Calculated properties

Compound	Space group	Case	Theory	Remark	Surface formation energy [J/m2]
BaAu2GaGe	P4/nmm	(100) surface, 9.2 Å film	r²SCAN+SOC	-	0.79
AuZn4Ga	P4/mmm	(110) surface, 7.3 Å film	r²SCAN+SOC	-	0.49
Sn₃K₂Te₅ (100) surface	C2/m, #12	13.6 Å slab	PBEsol+D3(BJ)	doubtful: it includes the strain energy of another functional's geometry	0.33
RhScSi₃ (100) surface	Cmmm, #65	5.9 Å slab	PET-OMAD-S (machine-learned potential)	-	1.57
ZrNb2N	P4/nmm	(100) surface, 9.8 Å film	MS0	doubtful: it includes the strain energy of another functional's geometry	2.40
ZrRb₂Cl₄Br₂ (010) surface	C2/m, #12	10.9 Å slab	HSEsol	doubtful: it includes the strain energy of another functional's geometry	0.07
Sc₃La₂ (112̄0) surface	R3̄m, #166	6.8 Å slab	DFT (r2SCAN)	-	1.06
Bi₂Te₂Se (100) surface	P2₁/m, #11	12.3 Å slab	DFT (PBEsol)	-	0.17
In₂Ta₃Se₆ (101̄1) surface	R32, #155	10.1 Å slab	DFT (LDA)	doubtful: it includes the strain energy of another functional's geometry	1.10
TlPbCsBr₆ (112̄0) surface	P312, #149	11.3 Å slab	PBEsol+D3(BJ)	doubtful: it includes the strain energy of another functional's geometry	0.22
MoRh2	Pnma	(100) surface, 7.1 Å film	r²SCAN+D3(BJ)	-	3.29
BaI₄ (100) surface	P1̄, #2	5.7 Å slab	DFT (PBEsol)	-	0.14
TaV2Mn3	P4/mmm	(101) surface, 8.3 Å film	MACE-MPA-0 (machine-learned potential)	-	2.82
PtScGe (001) surface	Pnma, #62	7.4 Å slab	WC	doubtful: it includes the strain energy of another functional's geometry	1.85
Mn5Si	P4/mmm	(110) surface, 5.8 Å film	MACE-MPA-0 (machine-learned potential)	-	2.25
hexagonal TbH₃O₃ (0001) surface	P6₃/m, #176	8.8 Å slab	DFT (PBEsol)	-	0.65
W2B	I4/mcm	(101) surface, 3.6 Å film	DFT (r2SCAN)	-	3.37
β-KBH₄ (001) surface	-	9.8 Å slab	DFT (PBEsol)	-	0.12
PtLaSbO₆ (112̄0) surface	P312, #149	10.5 Å slab	MACE-MPA-0+D3(BJ) (machine-learned potential)	-	1.62
PtY₅Te₄ (110) surface	I4/mmm, #139	8.9 Å slab	DFT (PBEsol)	-	0.59
IrPdGe2	Pmn21	(100) surface, 5.4 Å film	HISS+SOC	doubtful: it includes the strain energy of another functional's geometry	1.67
CuPd₂Sc (100) surface	I4/mmm, #139	4.0 Å slab	hybrid DFT (HSE06)	doubtful: it includes the strain energy of another functional's geometry	1.60
Zn₂HgMg₂Te₅ (100) surface	Imm2, #44	8.9 Å slab	r²SCAN+rVV10	-	0.39
NiHf₂C (110) surface	Cmcm, #63	13.1 Å slab	MACE-MPA-0 (machine-learned potential)	-	2.27